Simulation summary

Formula, Functional, Remark, Result
silicon(100)/aluminum niobate (20-1), r2SCAN+rVV10 with HSE06 band edges, -, valence band offset ΔE_v (positive if lower in AlNbO4) 2.66 eV; conduction band offset ΔE_c (positive if lower in AlNbO4) -1.34 eV
F-43m CuBr(110) on F-43m ZnS(110), r2SCAN+rVV10 with HSE06 band edges, -, valence band offset ΔE_v (positive if lower in ZnS) 0.968 eV; conduction band offset ΔE_c (positive if lower in ZnS) -0.249 eV
zinc telluride (110)/indium arsenide (110), r2SCAN+rVV10 with HSE06 band edges, -, valence band offset ΔE_v (positive if lower in InAs) -0.145 eV; conduction band offset ΔE_c (positive if lower in InAs) 1.60 eV
calcium sulfide (100)/lead sulfide (100), r2SCAN+rVV10 with HSE06 band edges, -, valence band offset ΔE_v (positive if lower in PbS) -1.72 eV; conduction band offset ΔE_c (positive if lower in PbS) 1.23 eV
F-43m CuCl(110) on Ia-3 Gd2O3(110), r2SCAN+rVV10 with HSE06 band edges, 4f levels left out, valence band offset ΔE_v (positive if lower in Gd2O3) 2.65 eV; conduction band offset ΔE_c (positive if lower in Gd2O3) -0.383 eV
magnesium chloride (0001)/dysprosium chloride (010), r2SCAN+rVV10 with HSE06 band edges, 4f levels left out, valence band offset ΔE_v (positive if lower in DyCl3) -0.494 eV; conduction band offset ΔE_c (positive if lower in DyCl3) 1.72 eV
cadmium fluoride (111)/scandium phosphate (100), r2SCAN+rVV10 with HSE06 band edges, -, valence band offset ΔE_v (positive if lower in ScPO4) -0.746 eV; conduction band offset ΔE_c (positive if lower in ScPO4) -2.23 eV
cubic zinc sulfide (110)/RbYS2(10-11), r2SCAN+rVV10 with HSE06 band edges, -, valence band offset ΔE_v (positive if lower in RbYS2) 0.142 eV; conduction band offset ΔE_c (positive if lower in RbYS2) 0.326 eV
F-43m InP(110) on I-42d CdGeAs2(110), r2SCAN+rVV10 with HSE06 band edges, -, valence band offset ΔE_v (positive if lower in CdGeAs2) -0.480 eV; conduction band offset ΔE_c (positive if lower in CdGeAs2) 0.448 eV
"tetragonal zirconia(100)/hafnium triselenide (001), lattice match 2", r2SCAN+rVV10 with HSE06 band edges, -, valence band offset ΔE_v (positive if lower in HfSe3) -0.728 eV; conduction band offset ΔE_c (positive if lower in HfSe3) 4.14 eV
Pnna BiNbO4(010) on C2/c SnNb2O6(100), r2SCAN+rVV10 with HSE06 band edges, -, valence band offset ΔE_v (positive if lower in SnNb2O6) -1.61 eV; conduction band offset ΔE_c (positive if lower in SnNb2O6) 0.0489 eV
"cubic carbon(110)/germanium(111), lattice match 3", r2SCAN+rVV10 with HSE06 band edges, -, valence band offset ΔE_v (positive if lower in Ge) -1.38 eV; conduction band offset ΔE_c (positive if lower in Ge) 3.26 eV